First-principles data

Within PBEsol, a (110)-oriented surface of At1 Fr1 (#221) (16.5 Å thick film) is found to have a surface energy of 0.12 J/m2.
Within r2SCAN, a (110)-oriented surface of Co1 Pd1 V2 (#123) (3.7 Å thick film) is found to have a surface energy of 2.54 J/m2.
The (110) surface of Pt4Pd4Zn (I4/mmm) (11.6 Å film) was studied in PBEsol, where its surface energy equals 1.95 J/m2.
A (010)-oriented surface of ordered Hg0.5Zn0.5S (#26) (20.7 Å thick film) was studied in SevenNet-l3i5 (machine-learned potential), where its surface energy equals 0.19 J/m2.
Within r2SCAN, a (11-20)-oriented surface of ordered Ga0.25Al0.75As0.5Sb0.5 (#156) (6.3 Å thick film) is found to have a surface energy of 0.61 J/m2.
The (001) surface of Hf4TiN5 (I4/m) (8.9 Å film) was studied in r²SCAN+SOC (remark: doubtful: it includes the strain energy of another functional's geometry), where its surface energy equals 1.64 J/m2.
The (10-10) surface of Hf6PdGa2 (P-62m) (13.5 Å film) was studied in r2SCAN, where its surface energy equals 2.10 J/m2.
Within r2SCAN, a (010)-oriented surface of Ca2 La1 O6 Ta1 (#12) (11.7 Å thick film) is found to have a surface energy of 0.99 J/m2.